At the r2SCAN level, ScPt2In (space group I4/mmm) shows a modulus of rigidity of 43 GPa and an E-modulus of 117 GPa.
At the r2SCAN+rVV10 level, KNa5Bi2 (space group R-3m) shows a modulus of rigidity of 13 GPa and an E-modulus of 32 GPa.